Computed values

r2SCAN run on TlZnVO4 (P63) finished: minimum optical phonon frequency at q = 0 = -10 cm⁻¹, ω_max(Γ) without LO-TO splitting = 945 cm⁻¹
r²SCAN+U run on CeCu3Ru4O12 (Im-3) finished: ΔEf = -1.47 eV atom⁻¹
r2SCAN run on CoNi3Si2 (P-3m1) finished: ΔEf = -0.42 eV atom⁻¹
r2SCAN run on Ba3WB2O9 (Cm) finished: computed minimum direct band gap = 3.70 eV
PBE run on Cs2Cd3Se4 (Ibam) finished: computed minimum direct band gap = 1.57 eV
r²SCAN+U run on NiMoO3 (P-1) (remark: the magnetic order is undecided) finished: total magnetic moment per atom = 0.00 Bohr magnetons per atom
r2SCAN run on Mn3IrH (P63/mmc) finished: cell volume per atom = 11.5 Å³/atom
r2SCAN run on Mn3CP (I4/mcm) finished: maximum local magnetic moment = 3.03 Bohr magnetons, magnetization = 0.30 T, unsigned degree of spin polarisation at EF = 24 %, energy of the lowest non-ferromagnetic order relative to the ferromagnetic state = -138 meV per magnetic atom